First-principles data

formula & symmetry & theory & superconducting temperature at other mu star (0.10) [K] & superconducting temperature at other mu star (0.16) [K] \\
\hline
Tc$_2$Th & P6$_3$/mmc, No. 194 & PBEsol + spin-orbit coupling & 3.3 & 1.5 \\
AsHfMo & P$\bar{6}$2m, No. 189 & PBEsol + spin-orbit coupling & 0.00 & 0.00 \\
B$_2$Pd$_5$ & C2/c, No. 15 & r2SCAN & 0.10 & 0.00 \\
Au5Sn & R32 & r2SCAN & 1.3 & 0.51 \\
Ti2GeSi & P21/m & r2SCAN & 0.00 & 0.00 \\
B$_4$Hf$_3$ & Immm, No. 71 & PBEsol + spin-orbit coupling & 0.00 & 0.00 \\
Sc2RuAg & P4/mmm & r2SCAN & 0.00 & 0.00 \\
Al$_3$Ca$_2$Cu & P6$_3$/mmc, No. 194 & r2SCAN & 0.00 & 0.00 \\
AlCr$_3$Nb$_2$ & R$\bar{3}$m, No. 166 & r2SCAN & 0.16 & 0.00 \\
NiAs-type PtSn & P63/mmc & r2SCAN & 0.26 & 0.00 \\
CaPt$_2$Sc & P4/mmm, No. 123 & PBEsol + spin-orbit coupling & 0.00 & 0.00 \\
Y$_2$Zn$_{17}$ & R$\bar{3}$m, No. 166 & r2SCAN & 0.00 & 0.00 \\
MoW$_3$ & Immm, No. 71 & PBEsol + spin-orbit coupling & 0.00 & 0.00 \\
AlN$_4$Ti$_3$ & Pm$\bar{3}$m, No. 221 & r2SCAN & 13 & 7.0 \\
AlBMo MAB phase & - & r2SCAN & 0.00 & 0.00 \\
P$_4$SbY$_5$ & R$\bar{3}$m, No. 166 & r2SCAN & 0.00 & 0.00 \\
Si$_6$Ti$_2$V & C222, No. 21 & r2SCAN & 0.00 & 0.00 \\
Ni$_3$Sn$_4$ & C2/m, No. 12 & PBEsol + spin-orbit coupling & 0.00 & 0.00 \\
YZn$_3$ & Pnma, No. 62 & r2SCAN & 0.71 & 0.12 \\
Cu$_6$GaZn & P$\bar{6}$m2, No. 187 & r2SCAN & 0.00 & 0.00 \\
SrGaSn & P63/mmc & r2SCAN & 0.00 & 0.00 \\
Ge$_3$PdSr & I4mm, No. 107 & r2SCAN & 1.8 & 0.54 \\
Ir$_2$Si & Pnma, No. 62 & r2SCAN & 1.5 & 0.38 \\
PtSiSr & P2$_1$3, No. 198 & PBEsol + spin-orbit coupling & 0.00 & 0.00 \\